Simulation summary

MACE-MPA-0 (machine-learned potential) gives a sheet of hexagonal HfS2 (hafnium(IV) sulfide) [P6_3/mmc] (1 layer) (remark: doubtful: it includes the strain energy of another functional's geometry) a formation enthalpy of -1.4 eV/atom.

MACE-MPA-0 (machine-learned potential) predicts that orthorhombic ordered Si0.5Ge0.5 [Amm2] has a formation enthalpy of 0.0 eV/atom.

LDA predicts that orthorhombic TiSiO4 (titanium orthosilicate) [Pmn2_1] (remark: doubtful: it includes the strain energy of another functional's geometry) has a formation enthalpy of -3.3 eV/atom.

r²SCAN predicts that orthorhombic ordered CdS0.75Se0.25 [Amm2] has a formation enthalpy of -0.8 eV/atom.

revPBE predicts that orthorhombic RuIr3Si8 [Cmmm] (remark: doubtful: it includes the strain energy of another functional's geometry) has a formation enthalpy of -0.4 eV/atom.

LDA gives hexagonal Mo2CrN3 [P-6m2] (remark: doubtful: it includes the strain energy of another functional's geometry) a formation enthalpy of -1.0 eV/atom.

r²SCAN predicts that monoclinic Al4GeO8 [C2/m] has a formation enthalpy of -3.0 eV/atom.

r²SCAN gives a sheet of orthorhombic BN (boron nitride) [Fmm2] (1 layer) (remark: doubtful: it includes the strain energy of another functional's geometry) a formation enthalpy of -1.4 eV/atom.

GGA-PBE predicts that Cu3Au-type TiZn3 (remark: doubtful: it includes the strain energy of another functional's geometry) has a formation enthalpy of -0.2 eV/atom.

PET-OMAD-S (machine-learned potential) gives monoclinic ordered InAl0.5Ga2.5NAs3 [Cm] a formation enthalpy of -0.2 eV/atom.

r²SCAN gives rhombohedral PtTe [R-3m] (remark: doubtful: it includes the strain energy of another functional's geometry) a formation enthalpy of -0.4 eV/atom.

As measured, LaB6 (Pm-3m) has a formation enthalpy of -400 kJ/mol (cubic hexaboride). PBE+D3 predicts that cubic LaB6 (lanthanum hexaboride) [Pm-3m] (remark: doubtful: it includes the strain energy of another functional's geometry) has a formation enthalpy of -0.6 eV/atom.

GGA-PBEsol predicts that rhombohedral PbCdTe2 [R-3m] (remark: doubtful: it includes the strain energy of another functional's geometry) has a formation enthalpy of -0.3 eV/atom.

GGA-PBEsol predicts that L10 CoNi [P4/mmm] has a formation enthalpy of 0.0 eV/atom.

PET-OMat-S+D3(BJ) (machine-learned potential) gives a sheet of InGa2Te3 a formation enthalpy of -0.2 eV/atom.

PET-OMat-S (machine-learned potential) gives orthorhombic TlInS2 (thallium indium sulfide) [I222] a formation enthalpy of -0.3 eV/atom.

WC predicts that monoclinic Sc2YAlSi4O14 [C2] (remark: doubtful: it includes the strain energy of another functional's geometry) has a formation enthalpy of -3.2 eV/atom.

LDA gives a sheet of rhombohedral ordered ZrNCl0.5Br0.5 [R3m] (1 layer) (remark: doubtful: it includes the strain energy of another functional's geometry) a formation enthalpy of -2.1 eV/atom.

LAK gives orthorhombic ordered TiTa0.5Nb0.5O4 [Immm] (remark: doubtful: it includes the strain energy of another functional's geometry) a formation enthalpy of -3.2 eV/atom.

GGA-PBEsol gives rhombohedral ordered HgS0.2Se0.8 [R3m] a formation enthalpy of -0.2 eV/atom.

PW91 predicts that monoclinic W2MoSi4Ge2 [C2] has a formation enthalpy of -0.1 eV/atom.

LDA predicts that a sheet of 4H(b)-tantalum(IV) selenide (1 layer) (remark: doubtful: it includes the strain energy of another functional's geometry) has a formation enthalpy of -0.7 eV/atom.

GGA-PBE predicts that Pb8C6SnGe [F-43m] has a formation enthalpy of 1.3 eV/atom.

PET-MAD-S 1.6 (machine-learned potential) gives tetragonal Hf5TiN6 [P4/mmm] a formation enthalpy of -1.9 eV/atom.